First-principles data

Compound, Symmetry, System, Functional, Remark, Result
La2Mn2O3Se2, I4/mmm, "under uniaxial strain of -3% in the [100] direction, other dimensions fixed", MACE-MPA-0 (machine-learned potential), -, "energy relative to the unstrained cell 9.634 meV/atom; uniaxial stress, positive in tension -5.793 GPa"
Cd4Hg2SSe5, P3m1, +1.6% biaxial strain in the (11-20) plane, PBE+D3, -, "energy relative to the unstrained cell 2.669 meV/atom; mean in-plane stress, positive in tension 0.997 GPa"
MoS2Se2W, P-6m2, "ε_biax = -4.5% in the (0001) plane, all other strains zero", GFN1-xTB (tight binding), -, "energy relative to the unstrained cell 49.83 meV/atom; mean in-plane stress, positive in tension -10.69 GPa"
wurtzite AlN, P63mc, -1.2% uniaxial strain along [0001], SevenNet-0 (machine-learned potential), -, "energy relative to the unstrained cell 1.310 meV/atom; uniaxial stress, positive in tension -3.226 GPa"
MgZn7O8, R3m, -1% biaxial strain in the (10-10) plane, PET-OMAD-S (machine-learned potential), -, "energy relative to the unstrained cell 1.312 meV/atom; mean in-plane stress, positive in tension -1.782 GPa"
BiO3Sc, Cc, "(100) biaxial strain, ε = -3.6%", PET-MAD-S 1.6 (machine-learned potential), doubtful, "energy relative to the unstrained cell 22.15 meV/atom; mean in-plane stress, positive in tension -7.556 GPa"
B3N2P, Imm2, uniaxial strain ε = -1.6% along [100], r²SCAN, -, "energy relative to the unstrained cell 3.785 meV/atom; uniaxial stress, positive in tension -9.511 GPa"
alpha-quartz silica, -, "under uniaxial strain of +2.4% in the [0001] direction, other dimensions fixed", PBEsol, -, "energy relative to the unstrained cell 1.644 meV/atom; uniaxial stress, positive in tension 2.035 GPa"